DFT results

According to Meep, on r2SCAN, orthorhombic CuGdSi2 (Cmcm) has a wire-grid polarizer extinction ratio at 365 nm of 30.3 dB.